compound & symmetry & system & theory & remark & largest displacement of a host atom [Å] \\
\hline
NbTaN & P4/nmm & neutral interstitial N (N$_\text{i}$), 24-atom host supercell & DFT (PBE) & - & 0.266 \\
Ga3AlN4 & Pm & neutral O interstitial, 32-atom cell & DFT (PBEsol) & - & 0.615 \\
Al$_2$CTe & R3m & neutral H in an interstitial position (H$_\text{i}$), 28-atom host supercell & DFT (PBEsol) & - & 0.833 \\
altaite (PbTe) & - & neutral interstitial Te (Te$_\text{i}$), 32-atom host supercell & DFT (r2SCAN) & - & 1.303 \\
Pt$_2$MoSi$_3$ & Pmc2$_1$ & neutral interstitial Si (Si$_\text{i}$), 24-atom host supercell & DFT (PBEsol) & - & 1.822 \\
zinc blende BeSe & - & neutral Li in an interstitial position (Li$_\text{i}$), 32-atom host supercell & DFT (r2SCAN) & - & 0.133 \\
CdP$_2$ & Pna2$_1$ & neutral Li in an interstitial position (Li$_\text{i}$), 24-atom host supercell & DFT (r2SCAN) & - & 0.287 \\
AlHf & P4/mmm & neutral H in an interstitial position (H$_\text{i}$), 32-atom host supercell & DFT (r2SCAN) & - & 0.061 \\
ordered Cd$_{0.5}$Hg$_{0.5}$S$_{0.5}$Se$_{0.5}$ & R3m & neutral interstitial Cd (Cd$_\text{i}$), 28-atom host supercell & DFT (PBE) & - & 3.051 \\
Nb2CAs MAX phase & P63/mmc & neutral H interstitial, 32-atom cell & DFT (r2SCAN) & - & 0.195 \\
ordered AlSe$_{0.75}$S$_{0.25}$ & P3m1 & neutral Cu in an interstitial position (Cu$_\text{i}$), 32-atom host supercell & PBE+D3(BJ) & - & 0.166 \\
In$_7$As$_6$Sb & I$\bar{4}$m2 & neutral Cu in an interstitial position (Cu$_\text{i}$), 28-atom host supercell & DFT (r2SCAN) & - & 0.164 \\
ordered WSSe$_{0.5}$Te$_{0.5}$ & P3m1 & neutral interstitial S (S$_\text{i}$), 24-atom host supercell & r2SCAN+D3(BJ) & doubtful: the cells may differ in a second way, such as a distortion that only some of them made, so their differences needn't come from the stated change & 1.631 \\
Hf$_2$SnZrSi$_4$O$_{16}$ & Immm & neutral O vacancy (VO) (site 2 of 5), 24-atom host supercell & DFT (PBE) & - & 0.265 \\
epsilon-Fe2N-type W$_2$C & - & neutral interstitial W (W$_\text{i}$), 27-atom host supercell & DFT (PBE) & - & 0.776 \\
CuPt-type In$_{0.5}$Ga$_{0.5}$As & - & neutral interstitial In (In$_\text{i}$), 28-atom host supercell & DFT (PBEsol) & - & 1.593 \\
tetragonal Pt$_2$Si & - & neutral H in an interstitial position (H$_\text{i}$), 24-atom host supercell & DFT (PBEsol) & - & 0.061 \\
AlGa$_2$As$_3$ & Imm2 & neutral interstitial Ga (Ga$_\text{i}$), 30-atom host supercell & DFT (PBE) & - & 0.210 \\
ordered Cd$_{0.5}$Zn$_{0.5}$In$_2$O$_4$ & F$\bar{4}$3m & neutral Li in an interstitial position (Li$_\text{i}$), 28-atom host supercell & DFT (PBEsol) & - & 0.346 \\
ordered Ge$_{0.5}$Si$_{2.5}$N$_4$ & Pm & neutral interstitial N (N$_\text{i}$), 28-atom host supercell & DFT (PBE) & - & 0.180 \\
In$_2$GeSiO$_7$ & Cm & neutral O vacancy (VO) (site 2 of 5), 33-atom host supercell & DFT (PBE) & - & 0.683 \\
HfSeTe & P3m1 & neutral O interstitial, 27-atom cell & PBE+D3(BJ) & - & 1.021 \\
ordered Sn$_{0.125}$Si$_{0.875}$C & Pm & neutral interstitial Si (Si$_\text{i}$), 32-atom host supercell & DFT (PBE) & - & 0.653 \\
TaAgO$_3$ & R$\bar{3}$c & neutral H in an interstitial position (H$_\text{i}$), 30-atom host supercell & DFT (PBE) & - & 0.264 \\
In2CS & P3m1 & neutral S-on-In antisite (4-fold site), 36-atom cell & DFT (PBEsol) & - & 0.243 \\
HfNbC2 & R-3m & neutral O interstitial, 28-atom cell & DFT (r2SCAN) & - & 0.238 \\
ordered GaSe$_{0.75}$S$_{0.25}$ & P3m1 & neutral Ga vacancy (VGa) (site 3 of 4), -2.4% biaxial strain in the (0001) plane, 32-atom supercell & PBE+D3(BJ) & doubtful & 1.301 \\
TiBaO$_3$ & Pm & neutral interstitial Ba (Ba$_\text{i}$), 30-atom host supercell & DFT (PBE) & - & 1.224 \\
EuBaSi$_4$ & P$\bar{3}$m1 & neutral H in an interstitial position (H$_\text{i}$), 24-atom host supercell & DFT (PBE) & - & 0.249 \\
ordered Sn$_{0.75}$Ge$_{0.25}$Te & R3m & neutral O in an interstitial position (O$_\text{i}$), 32-atom host supercell & DFT (PBEsol) & - & 0.456 \\
TaSiC2 & P63mc & neutral Si interstitial, 32-atom cell & DFT (PBEsol) & - & 0.288 \\
MoNb$_2$TiN$_4$ & P2/m & neutral H in an interstitial position (H$_\text{i}$), 32-atom host supercell & DFT (PBEsol) & - & 0.090 \\